hydroxylated (-111) surface of monoclinic ZrO2 with 4.5 bridging OH groups per nm², surface Zr atom (bonded to 6 O, and to O of the adsorbate; 1.5 Å below the adsorbate-free surface's top heavy atom) beside intact adsorbed EtCOOH, coverage 0.75 per nm² | r²SCAN on r²SCAN+rVV10 geometries (remark: at best metastable, as a reacted form is lower; a bond of the surface opens) | Bader charge of Zr (ground state) 2.69 e | Bader charge of Zr (with the core hole, counting its charge) 2.75 e